crystal & space group & system & functional & remark & result \\
\hline
a single Mo adatom on Ir(100) & - & - & r2SCAN+rVV10 & this method missed its lab check on barriers & minimum activation energy for surface diffusion by hopping 1.352 eV; exchange diffusion barrier with a surface atom 1.017 eV \\
Nb at the Σ13 (431)[-111] symmetric tilt grain boundary in bcc Mo & - & one solute atom per 1.01 nm² & r²SCAN & not checked against measurements & surface segregation energy from a substitutional site in bulk Mo, solute at its most stable site on either fracture surface (negative if bound) -0.18 eV \\
CH$_{2}$NH on the mixed cobalt/silicon-terminated CoSi$_{2}$ (110) surface & - & - & detailed balance with unit sticking on RPBE//rev-vdW-DF2 & the same calculation in rev-vdW-DF2 missed its lab check on binding energies & log10(k$_{des}$/s⁻¹) at 200 °C 4.0; log10(k$_{des}$/s⁻¹) at 300 °C 6.3; log10(k$_{des}$/s⁻¹) at 400 °C 7.9 \\
the second transition state in the aqueous cleavage of the Si-O bond of Si(OSiH3)F2-OSiH3 (a cluster model of SiO2) by water (helped by NH4⁺) & - & 3 further explicit waters, etchant at 1 mol/L, associative path; at this point: H transfer & B3LYP-D4/C-PCM & - & Si–O distance to the leaving group 1.647 Å; unsigned wavenumber of the imaginary mode 533 cm^-1 \\
alpha-quartz SiO2 & P3221 & Cu on Si's site, charge -2, spin 1/2, about C2 symmetry, nucleus: Cu with 4 O at 1.87 to 1.93 Å, part of the defect and with the most spin & DD-PBE0 on HSE06 geometries & transition-metal guests' couplings missed their lab check; much of the isotropic part may be the PAW potential's error; the orbital term is left out, and may be large & isotropic ⁶³Cu HFCC -228 MHz \\
ZrF$_{4}$(100) in the β phase & - & top Zr atom (originally bonded to 6 F) carrying 1 CO, 1.54 nm² surface cell & r2SCAN+rVV10 & - & Bader net atomic charge (NAC) of Zr 2.87 e; total Bader charge of the ligands 0.06 e; outward relaxation of the Zr atom 0.01 Å; shortest Zr–surface bond length 2.05 Å; remaining surface coordination of the Zr atom, ligands excluded 5 \\
H-for-Se substitution in a freestanding 2H-phase WSe$_{2}$ monolayer & - & - & r2SCAN+rVV10 & not checked against measurements & defect formation energy in the neutral charge state, with chemical potentials set by H$_{2}$ gas and solid Se 2.62 eV \\
gas-phase reaction GaH2(SiH3) → GaH + SiH4 & - & - & ωB97M-V//PBE0-D3(BJ) & not checked against measurements & ΔH‡ (298 K), one step 153.3 kJ mol⁻¹; Gibbs free energy of activation at 298 K and 1 bar (one step) 158 kJ mol⁻¹; Gibbs free energy of activation at 500 K and 1 bar (one step) 162 kJ mol⁻¹; Gibbs free energy of activation at 700 K and 1 bar (one step) 166 kJ mol⁻¹ \\
the reaction Al(CH3CH(CH2)CH3)3Cl* + Ti(N(CH3)2)2Cl* → Ti(CH3CH(CH2)CH3)(N(CH3)2)2Cl* + Al(CH3CH(CH2)CH3)2Cl* on Al-terminated γ-TiAl(110) & - & - & RPBE//rev-vdW-DF2 & this method puts whole depositions too far uphill & reaction energy at infinite separation of the adsorbed species 0.53 eV \\
aqueous Si–N cleavage of the Si(NH$_{2}$)$_{2}$(OH)-NH$_{2}$ cluster model of SiN_x with water as the reactant and H$_{3}$PO$_{4}$ as the promoter & - & 3 additional explicit water molecules, 1 M etchant, associative mechanism, second alternative to the lowest pathway found & ωB97M-V/SMD//B3LYP-D4 & this method missed its lab check; ωB97M-V's Si-N barriers are far below those from measured etch rates & effective activation Gibbs energy at 25 °C (maximum rise above the lowest preceding minimum, reactants included) 32.9 kJ mol⁻¹ \\
amorphous form of Ga$_{2}$O$_{3}$ & - & O atom (neighbours Ga at 1.86 Å (which has 5 O), Ga at 1.89 Å (4 O), Ga at 1.91 Å (5 O); 2.31 Å from the defect) at an O vacancy (charge +2; the missing O was bonded to 4 Ga; nearest metals Ga at 1.9 Å, Ga at 2.1 Å, Ga at 2.4 Å, Ga at 2.6 Å and Ga at 3.1 Å) & r2SCAN with a full core hole & such values missed their lab check; a learned potential made the glass & O K-edge absorption onset shift relative to the same atom without the defect 0.39 eV; ΔE$_{centroid}$ (O K-edge XAS, relative to the same atom without the defect) 0.32 eV \\
clean (11$\bar{2}$0) surface of AlN & - & reaction Ge (adatom) + Al (top layer) → Ge (top layer) + Al (adatom) (incorporation of an adatom), 1.07 nm² surface cell & r2SCAN+rVV10 & - & average distance from the Ge adatom to its bonded host neighbors 2.46 Å; bond length averaged over the top-layer Ge atom's bonds to the host lattice 2.10 Å \\